Computed values

[r²SCAN+rVV10] bilayer of H-MoSeTe (Se-Mo-Te from the bottom) on H-MoSeTe (Te-Mo-Se from the bottom) midway between AbA BaB and AbA CbC stacking, stacking notation starts at the bottom, capitals mark anions (remark: not checked against measurements): energy measured from that of the AbA BaB registry = 19.92 meV per unit cell, interlayer separation measured between the facing planes of atoms = 3.303 angstrom